Calculated properties

Within HISS, Ir8Cu (I4/mmm, #139) is found to have a calculated band gap of 0.00 eV. Ge3C2(1 1 0) surface (Imm2, #44) (d_slab = 11.4 Å) was studied in PBEsol, where its ionization potential equals 4.56 eV. A (010)-cut slab of Ti2Nb2In (thickness ≈ 11 Å, indices referred to the ordered cell, Sn substituted for the outermost In) was studied in r2SCAN (remark: doubtful: the cell isn't fully relaxed), where its near-Fermi-level density of states (DOS, window half-width ≈ 0.2 eV) equals 0.924 states/eV per atom, its spin polarization near E_F equals 27.08 % and its maximum spin magnetic moment on a single atom equals 1.267 μB. Within r2SCAN, a molybdenum-for-magnesium substitution (Mo_Mg) in MgVO3 (Cmcm, #63) (with 25% molybdenum) is found to have a lattice parameter along the a axis of 5.248 Å, a lattice parameter b of 10.08 Å, a c-axis length of 5.356 Å, an average distance from the dopant site to its 5 nearest neighbors of 2.039 Å and a relative change in volume per atom of 2.190 %.